DFT results

TiTa2AgZnSn2Ge in P4, No. 75 by r²SCAN (remark: the magnetic order is undecided) → net magnetic moment μ 0.01 Bohr magnetons per atom
Ta3BC2 in Cmcm, No. 63 by r²SCAN → net magnetic moment μ 0.00 Bohr magnetons per atom
Ti2NbSn in P42/mmc by r²SCAN (remark: the magnetic order is undecided) → net magnetic moment μ 0.45 Bohr magnetons per atom
double perovskite strontium iron tungstate by r²SCAN → net magnetic moment μ 0.40 Bohr magnetons per atom
Ba3Zn3N4 in Pmmm, No. 47 by r²SCAN → net magnetic moment μ 0.03 Bohr magnetons per atom
AgGaSn2Bi4 in P21/m by r2SCAN+rVV10 → net magnetic moment μ 0.00 Bohr magnetons per atom
HfTi5Cr6Ge6 in P21/m by r²SCAN → net magnetic moment μ 0.00 Bohr magnetons per atom
CsFeO2 in P212121, No. 19 by r2SCAN+U → net magnetic moment μ 0.00 Bohr magnetons per atom
PdV4O9 in P4/n, No. 85 by r2SCAN+U → net magnetic moment μ 0.00 Bohr magnetons per atom
MgCdZnO3 in Pna21, No. 33 by r²SCAN → net magnetic moment μ 0.00 Bohr magnetons per atom
Rb2NaMnH6 in Fm-3m, No. 225 by r²SCAN → net magnetic moment μ 0.40 Bohr magnetons per atom
ZnAlSbSe in Pca21, No. 29 by r2SCAN+rVV10 → net magnetic moment μ 0.00 Bohr magnetons per atom
Hf2Ni3Si4 in Cmce, No. 64 by r²SCAN → net magnetic moment μ 0.00 Bohr magnetons per atom
Li2Mn2F7 in P-1, No. 2 by r2SCAN+U (remark: the magnetic order is undecided) → net magnetic moment μ 0.82 Bohr magnetons per atom
manganese arsenide (MnAs) in P63/mmc, No. 194 by r²SCAN → net magnetic moment μ 1.98 Bohr magnetons per atom; vs observed: MnAs (NiAs type, P63/mmc): saturation moment per atom 1.7 μB (extrapolated to 0 K, magnetization)
MgCoC in Cmmm, No. 65 by r²SCAN → net magnetic moment μ 0.00 Bohr magnetons per atom
CsAuCd2 in R3m, No. 160 by r²SCAN → net magnetic moment μ 0.00 Bohr magnetons per atom
VFe4Co3Be16 in P-43m, No. 215 by r²SCAN → net magnetic moment μ 0.52 Bohr magnetons per atom
FeBe4Al in F-43m, No. 216 by r²SCAN → net magnetic moment μ 0.00 Bohr magnetons per atom
YAl2N3 in Cmc21 by r²SCAN → net magnetic moment μ 0.00 Bohr magnetons per atom
W4Fe2Ge in I4/mmm, No. 139 by r²SCAN (remark: the magnetic order is undecided) → net magnetic moment μ 0.74 Bohr magnetons per atom
La3As4 in P-1, No. 2 by r2SCAN+rVV10 → net magnetic moment μ 0.00 Bohr magnetons per atom
LaPt2Ge in P63/mmc, No. 194 by r²SCAN → net magnetic moment μ 0.00 Bohr magnetons per atom
Cu3HgO4 in P-1, No. 2 by r2SCAN+U → net magnetic moment μ 0.00 Bohr magnetons per atom
MgAlPO in Cmc21, No. 36 by r2SCAN+rVV10 → net magnetic moment μ 0.00 Bohr magnetons per atom
PtSi2As4 in P21/c, No. 14 by r2SCAN+rVV10 → net magnetic moment μ 0.00 Bohr magnetons per atom
Th2FeRuC2H2 in Pmmm, No. 47 by r²SCAN → net magnetic moment μ 0.00 Bohr magnetons per atom
VZnC in I4/mmm, No. 139 by r²SCAN → net magnetic moment μ 0.00 Bohr magnetons per atom
BaYGe2 in Cmcm, No. 63 by r²SCAN → net magnetic moment μ 0.00 Bohr magnetons per atom
Zn6Fe10S21 in Cm, No. 8 by r²SCAN → net magnetic moment μ 0.00 Bohr magnetons per atom
Ti5Co8Rh2In5 in I4/m, No. 87 by r²SCAN → net magnetic moment μ 0.00 Bohr magnetons per atom
SrNi4Si in P3, No. 143 by r²SCAN (remark: the magnetic order is undecided) → net magnetic moment μ 0.23 Bohr magnetons per atom